DFT results

r²SCAN on r²SCAN+rVV10 geometries predicts that intact adsorbed C2H2 on 1 ML H(fcc)/Ru(0001) (θ = 0.99 nm⁻²) (remark: at best metastable, as a reacted form is lower; a bond of the surface opens) has an adsorbate-modified work function of 4.53 eV.